Computed values

When a neutral vacancy on the Ta sublattice (site 3 of 3) in HfTa$_{3}$N$_{6}$ (P2$_{1}$/m) (40-atom cell, chemical potentials of the pure elements) is calculated with DFT (r2SCAN), the formation energy E$_{f}$ is 6.68 eV. We ran hybrid DFT (HSE06) on a neutral vacancy on the C sublattice (site 2 of 2) in Ti$_{3}$Ta$_{3}$C$_{4}$Si$_{2}$ (P$\bar{3}$m1) (48-atom cell, chemical potentials of the pure elements) (remark: doubtful: it includes the strain energy of another functional's geometry) and found that its formation energy E$_{f}$ is 2.34 eV. When a neutral Ag antisite on the Sb site in AgSbO$_{3}$ (C2/m) (30-atom cell, chemical potentials of the pure elements) is calculated with DFT-LDA (remark: doubtful: it includes the strain energy of another functional's geometry), the formation energy E$_{f}$ is 5.15 eV. When a neutral P vacancy (site 3 of 7) in In4Ga4P7As (P1) (32-atom cell, from the pure elements) is calculated with PET-OMat-S (machine-learned potential), the formation energy E$_{f}$ is 1.85 eV. When a neutral Ni vacancy in NiGeP3 (Cc) (30-atom cell, from the pure elements) is calculated with DFT (r2SCAN), the formation energy E$_{f}$ is 2.11 eV. We ran rVV10 on a neutral vacancy on the Te sublattice in Mo$_{2}$SSe$_{2}$Te (Pmn2$_{1}$) (24-atom cell, chemical potentials of the pure elements) and found that its formation energy E$_{f}$ is 1.94 eV. We ran MACE-MPA-0 (machine-learned potential) on neutral interstitial O in Cs$_{2}$ZrO$_{3}$ (Cmcm) (36-atom cell, chemical potentials of the pure elements) and found that its formation energy E$_{f}$ is -0.39 eV. When a neutral Ni-on-Pd antisite (next to 2 Ag, 2 Ni and 8 Pd) in Pd6NiAg (P4/mmm) (32-atom cell, from the pure elements) is calculated with SevenNet-0 (machine-learned potential), the formation energy E$_{f}$ is 0.25 eV. When neutral interstitial Ta in HfTa$_{3}$C$_{2}$ (P6$_{3}$/mmc) (48-atom cell, chemical potentials of the pure elements) is calculated with r2SCAN+rVV10, the formation energy E$_{f}$ is 6.63 eV. When a neutral Hg vacancy (4-fold site) in Hg2TeBr3 (P21/c) (24-atom cell, from the pure elements) is calculated with rVV10, the formation energy E$_{f}$ is 1.49 eV. When a neutral vacancy on the Sb sublattice (site 2 of 3) in ordered GaP$_{0.5}$Sb$_{0.5}$ (P1) (24-atom cell, chemical potentials of the pure elements) is calculated with r2SCAN+D4+SOC (remark: doubtful: it includes the strain energy of another functional's geometry), the formation energy E$_{f}$ is 2.81 eV. When a neutral vacancy on the Pd sublattice in a sheet of Pt$_{3}$PdSe$_{8}$ (48-atom cell, chemical potentials of the pure elements) is calculated with hybrid DFT (HSE06), the formation energy E$_{f}$ is 3.31 eV. When a neutral vacancy on the O sublattice (site 1 of 6) in ZnO (P3m1) (supercell size: 36 atoms, chemical potential limit: O-rich) is calculated with DFT (r2SCAN), the formation energy E$_{f}$ is 4.13 eV. When a neutral vacancy on the B sublattice (site 1 of 2) in In$_{2}$B$_{2}$PAs$_{3}$ (Cm) (32-atom cell, chemical potentials of the pure elements) is calculated with vdW-DF3-opt1 (remark: doubtful: it includes the strain energy of another functional's geometry), the formation energy E$_{f}$ is -1.28 eV. When a neutral Al antisite on the Ga site (site 2 of 3) in Ga$_{6}$AlAs$_{7}$ (C2) (56-atom cell, chemical potentials of the pure elements) is calculated with DFT-LDA (remark: doubtful: it includes the strain energy of another functional's geometry), the formation energy E$_{f}$ is -0.33 eV. We ran hybrid DFT (HSE06) on a neutral vacancy on the Ag sublattice (site 1 of 4) in Ag$_{9}$Al$_{2}$Sn (P4/mmm) (24-atom cell, chemical potentials of the pure elements) (remark: doubtful: it includes the strain energy of another functional's geometry) and found that its formation energy E$_{f}$ is 0.68 eV.